## In-Ga-Zn oxide (amorphous, 3:1:1 metal atomic ratio), In atom (neighbours O at 2.03, 2.04, 2.08 and 2.12 Å; nearest metal In at 3.22 Å; 2.35 Å from the defect) at an O vacancy (charge +2; the missing O was bonded to 4 In; nearest metals In at 2.4 Å, Ga at 2.4 Å, In at 2.6 Å, In at 2.7 Å and In at 2.7 Å)
HSE06 on r²SCAN geometries results
remark: such values missed their lab check, which had only other elements; a learned potential made the glass; the structure isn't a minimum in HSE06; the sign means little, as η is near 1
¹¹⁵In quadrupole coupling C_Q (eQV_zz/h): 287 MHz
electric-field-gradient (EFG) asymmetry η: 0.98